Simulation summary

At the WC level, α-sodium cobalt oxide (uniaxial strain ∥ [1-100]: -0.5%) shows a calculated band gap of 0.75 eV.
At the HSE06 level, Cd3PbTe4 [P-43m, #215] shows a calculated band gap of 1.08 eV.